crystal	symmetry	system	method	remark	result
SrRh2SiGe	Cm	-	MACE-MPA-0 (machine-learned potential)	-	compression modulus 77 GPa
AgIrPt4Al8	P2/m	-	r²SCAN	-	atomic volume 15.5 Å^3/atom
C6Al2Cl10N2S4	P-1	-	r2SCAN+rVV10	-	calculated bandgap energy 0.91 eV
C22H12N2O2S	P-1	at 0.5 gigapascals	LDA	doubtful	hole effective mass m_h* harmonically averaged over directions 5.850 m_0